| crystal | space group | case | method | remark | result |
|---|---|---|---|---|---|
| MnFeNiO4 | Imma | at 7.5 GPa | DFT (r2SCAN) | - | average DOS within approximately ±0.4 eV of the Fermi level 0.257 states/eV per atom; spin polarisation in the vicinity of the Fermi level 99.98 %; largest local spin magnetic moment μ_spin 3.747 Bohr magnetons |
| Sn6C | P-31c | - | DFT (LDA) | doubtful | average DOS within approximately ±0.4 eV of the Fermi level 0.518 states/eV per atom |
| B2 MnPd | - | +1% uniaxial strain along [001] | DFT-PBEsol | doubtful | average DOS within approximately ±0.4 eV of the Fermi level 0.586 states/eV per atom |
| GeMoO5 | Pmn2_1 | - | DFT-PBEsol | - | average DOS within approximately ±0.4 eV of the Fermi level 0.148 states/eV per atom |
| CaCeCuO4 | Aem2 | +1% biaxial strain in the (001) plane | DFT (LDA) | - | average DOS within approximately ±0.4 eV of the Fermi level 0.352 states/eV per atom; strain energy 1.506 meV per atom; avg. in-plane stress (+ = tension) 2.233 GPa |
| TaNb2TiCo8 | P3m1 | +1% uniaxial strain along [0001] | DFT-PBE | - | average DOS within approximately ±0.4 eV of the Fermi level 1.500 states/eV per atom; spin polarisation in the vicinity of the Fermi level -9.69 %; largest local spin magnetic moment μ_spin 0.777 Bohr magnetons; strain energy 1.219 meV per atom; uniaxial stress (+ tensile, − compressive) 2.949 GPa |
| Ge9Si2C5 | Pm | at 12 GPa | PBEsol+SOC | - | average DOS within approximately ±0.4 eV of the Fermi level 0.263 states/eV per atom |
| SrHfMo2P6 | Pma2 | +0.5% biaxial strain in the (001) plane | DFT-PBEsol | - | average DOS within approximately ±0.4 eV of the Fermi level 0.418 states/eV per atom; strain energy 0.609 meV per atom; avg. in-plane stress (+ = tension) 1.171 GPa |
| Pd2Te2SeS | P3m1 | P3m1 order with 38% unlike pairs | PBE+D3(BJ) | - | average DOS within approximately ±0.4 eV of the Fermi level 0.460 states/eV per atom; relative energy vs. the P3m1 ordering with 50% heteroatomic pairs 11.39 meV per atom |
| Zr3HfSe8 | R-3m | - | DFT-PBE | - | average DOS within approximately ±0.4 eV of the Fermi level 0.332 states/eV per atom |
| CoNi3Si8 | Cmmm | -2% uniaxial strain along [001] | DFT-PBE | - | average DOS within approximately ±0.4 eV of the Fermi level 0.216 states/eV per atom; strain energy 3.209 meV per atom; uniaxial stress (+ tensile, − compressive) -3.858 GPa |
| Re2MoO9 | P4/mmm | -1% uniaxial strain along [110] | DFT-PBE | - | average DOS within approximately ±0.4 eV of the Fermi level 0.174 states/eV per atom; strain energy 1.013 meV per atom; uniaxial stress (+ tensile, − compressive) -2.205 GPa |
| V2TaMoS8 | P-6m2 | - | DFT-PBEsol | - | average DOS within approximately ±0.4 eV of the Fermi level 0.419 states/eV per atom; spin polarisation in the vicinity of the Fermi level -15.82 %; largest local spin magnetic moment μ_spin 0.933 Bohr magnetons |
| CoNi4Si10 | R-3m | -2.4% biaxial strain in the (0001) plane | DFT (LDA) | - | average DOS within approximately ±0.4 eV of the Fermi level 0.223 states/eV per atom; strain energy 16.90 meV per atom; avg. in-plane stress (+ = tension) -9.040 GPa |
| TiMo3Se4Te4 | P3m1 | - | vdW-DF2 | - | average DOS within approximately ±0.4 eV of the Fermi level 0.300 states/eV per atom |
| ordered Ti5Ge2.5Si0.5 | Amm2 | - | DFT-PBEsol | - | average DOS within approximately ±0.4 eV of the Fermi level 0.722 states/eV per atom |
| Co3N4 | Fd-3m | - | DFT-PBE | - | average DOS within approximately ±0.4 eV of the Fermi level 0.764 states/eV per atom |
| InAgO | C2/m | - | DFT (LDA) | - | average DOS within approximately ±0.4 eV of the Fermi level 0.116 states/eV per atom |
| Sc3Co2Si3 | Cmcm | - | TPSS | - | average DOS within approximately ±0.4 eV of the Fermi level 0.666 states/eV per atom |
| Mn7PtPd6 | P4/mmm | - | PW91 | - | average DOS within approximately ±0.4 eV of the Fermi level 0.424 states/eV per atom; spin polarisation in the vicinity of the Fermi level -32.57 %; largest local spin magnetic moment μ_spin 4.083 Bohr magnetons |
| molybdenum antimonide | Im-3m | +1.5% uniaxial strain along [111], other dimensions held | DFT (r2SCAN) | - | average DOS within approximately ±0.4 eV of the Fermi level 0.817 states/eV per atom; strain energy 3.004 meV per atom; uniaxial stress (+ tensile, − compressive) 2.965 GPa |
| La2Ag2ZnSn | Pc | on the lattice of La2Pd2ZnSn | optB86b-vdW | - | average DOS within approximately ±0.4 eV of the Fermi level 0.712 states/eV per atom |
| Fe2Co6NiSi3 | I4/mmm | -1% uniaxial strain along [100] | vdW-DF-cx | - | average DOS within approximately ±0.4 eV of the Fermi level 0.926 states/eV per atom; spin polarisation in the vicinity of the Fermi level -46.24 %; largest local spin magnetic moment μ_spin 2.750 Bohr magnetons |
| LiAgO | R3m | - | DFT-PBE | - | average DOS within approximately ±0.4 eV of the Fermi level 0.474 states/eV per atom |